Computed values

We ran transition-state theory on r²SCAN+rVV10 on the reaction N-H* + HfCp2Cl2 → N-Hf(C5H5)2Cl* + HCl (HfCp2Cl2 = dichlorobis(cyclopentadienyl)hafnium) on NH$_{2}$/NH-terminated amorphous Si$_{3}$N$_{4}$ (4.3 NH$_{2}$/nm², 4.3 NH/nm²) (surface cell area 1.16 nm², p = 10 Pa) (remark: this method missed its lab check on sticking probabilities; its edge-sharing tetrahedra may be unusually reactive; one patch of a glass that a learned potential made; the adsorbed and transition states count from slightly different forms of the surface; the adsorbed by-product has given its proton to another atom; the slab has a lower form) and found that its log10 of the net rate per site in s⁻¹, ignoring competing reactions (150 °C) is -4.1, its log10 of the net rate per site in s⁻¹, ignoring competing reactions (250 °C) is -3.1, its log10 of the net rate per site in s⁻¹, ignoring competing reactions (350 °C) is -2.7 and its log10 of the net rate per site in s⁻¹, ignoring competing reactions (450 °C) is -2.5. We ran transition-state theory on r²SCAN+rVV10 on the reaction O-[C2H6ClSi]* + Ru(EtCp)2 → O-Ru(EtCp)* + [C2H6ClSi]EtCp (Ru(EtCp)2 = bis(ethylcyclopentadienyl)ruthenium) at a full inhibitor layer of dichlorodimethylsilane (bound by SiMe2Cl2 + H* → SiC2H6Cl* + HCl; 2.8 per nm²), less one molecule per cell, on amorphous SiO2 with 4.1 OH per nm² (1.45 nm² cell, gas at 10 Pa) (remark: not checked against measurements; from a constrained structure, not a true saddle; one patch of a glass that a learned potential made; the slab has a lower form; with estimated vibrations) and found that its log10 of the net rate per site in s⁻¹, ignoring competing reactions (150 °C) is -34.2, its log10 of the net rate per site in s⁻¹, ignoring competing reactions (250 °C) is -27.1 and its log10 of the net rate per site in s⁻¹, ignoring competing reactions (350 °C) is -22.2. We ran transition-state theory on rev-vdW-DF2//r²SCAN+rVV10 on the reaction MoCl5 → MoCl4* + Cl* on bare Ru(0001) (1.01 nm² cell, gas at 10 Pa) (remark: this method missed its lab check on sticking probabilities) and found that its log10 of the net rate per site in s⁻¹, ignoring competing reactions (150 °C) is 4.2, its log10 of the net rate per site in s⁻¹, ignoring competing reactions (250 °C) is 4.1, its log10 of the net rate per site in s⁻¹, ignoring competing reactions (350 °C) is 4.1 and its log10 of the net rate per site in s⁻¹, ignoring competing reactions (450 °C) is 4.0. When the reaction OH* + EtOH → OEt* + H2O (EtOH = ethanol) on amorphous Al$_{2}$O$_{3}$ film surface with an areal OH density of 7.2/nm² (surface cell area 1.11 nm², p = 10 Pa) is calculated with transition-state theory on ωB97M-V//r²SCAN+rVV10 (remark: r2SCAN+rVV10 missed its lab check on sticking probabilities; one patch of a glass that a learned potential made; the slab has a lower form), the log10 of the net rate per site in s⁻¹, ignoring competing reactions (150 °C) is 1.2, the log10 of the net rate per site in s⁻¹, ignoring competing reactions (250 °C) is 1.2, the log10 of the net rate per site in s⁻¹, ignoring competing reactions (350 °C) is 1.0 and the log10 of the net rate per site in s⁻¹, ignoring competing reactions (450 °C) is 0.9. We ran transition-state theory on r²SCAN+rVV10 on the reaction MeSH → CH3S* + H* (by C-H scission; MeSH = methanethiol) on bare Mo(110) surface (surface cell area 1.12 nm², p = 10 Pa) (remark: this method missed its lab check on sticking probabilities; assumes that the H is carried off; with estimated vibrations) and found that its log10 of the net rate per site in s⁻¹, ignoring competing reactions (150 °C) is 4.5, its log10 of the net rate per site in s⁻¹, ignoring competing reactions (250 °C) is 4.5, its log10 of the net rate per site in s⁻¹, ignoring competing reactions (350 °C) is 4.5 and its log10 of the net rate per site in s⁻¹, ignoring competing reactions (450 °C) is 4.5. When the reaction Mo(cht)(CO)3 → C10H7MoO3* + H* (by C-H scission; Mo(cht)(CO)3 = tricarbonyl(cycloheptatriene)molybdenum) at a full inhibitor layer of trimethoxy(propyl)silane (bound by Si(nPr)(OMe)3 → SiC5H13O2* + CH2O* + ½ H2; 2.0 per nm²) on bare W(110) surface (surface cell area 1.48 nm², p = 10 Pa) is calculated with transition-state theory on optB88-vdW//r²SCAN+rVV10 (remark: not checked against measurements; a product has no bond to the surface, and might desorb; an unconfirmed saddle; the inhibitors move aside, over an unknown barrier; with estimated vibrations), the log10 of the net rate per site in s⁻¹, ignoring competing reactions (150 °C) is -16.4, the log10 of the net rate per site in s⁻¹, ignoring competing reactions (250 °C) is -14.1 and the log10 of the net rate per site in s⁻¹, ignoring competing reactions (350 °C) is -12.6. We ran transition-state theory on r²SCAN+rVV10 on the reaction Hf(NMe2)4 → HfC8H24N4(H)* (in which the surface's O-H bond parts, with what it took from the surface in brackets; Hf(NMe2)4 = tetrakis(dimethylamido)hafnium) at a full inhibitor layer of trichloro(propyl)silane (bound by Si(nPr)Cl3 + H* → SiC3H7Cl2* + HCl; 2.5 per nm²), less one molecule per cell, on amorphous HfO$_{2}$ film surface with an areal OH density of 6.7/nm² (surface cell area 1.19 nm², p = 10 Pa) (remark: not checked against measurements; a product has no bond to the surface, and might desorb; one patch of a glass that a learned potential made; the product can fall back, so it assumes a further step that takes 1 s; with estimated vibrations) and found that its log10 of the net rate per site in s⁻¹, ignoring competing reactions (150 °C) is -10.6, its log10 of the net rate per site in s⁻¹, ignoring competing reactions (250 °C) is -12.6 and its log10 of the net rate per site in s⁻¹, ignoring competing reactions (350 °C) is -13.9. We ran transition-state theory on r²SCAN+rVV10 on the reaction MoO2Cl2 → MoO2Cl* + Cl* at a full inhibitor layer of 1-hexyne (bound by BuCCH → C6H9* + ½ H2; 5.6 per nm²) on bare (100) face of TiN (surface cell area 1.78 nm², p = 10 Pa) (remark: not checked against measurements; from a constrained structure, not a true saddle; the top may be a constrained point on the way into the layer; with estimated vibrations) and found that its log10 of the net rate per site in s⁻¹, ignoring competing reactions (250 °C) is -1.5, its log10 of the net rate per site in s⁻¹, ignoring competing reactions (400 °C) is -1.3 and its log10 of the net rate per site in s⁻¹, ignoring competing reactions (550 °C) is -1.1.